La5CS4 (I4/m) by r2SCAN → unscreened Drude plasma energy 4.45 eV, minimum unscreened plasma energy over polarizations 4.29 eV, lowest plasmon energy 11.81 eV, solar energy absorption of an opaque layer 56 %, visible light transmission (VLT) through a 10 nm film 72 %, spectral width of the hyperbolic regime 0.00 eV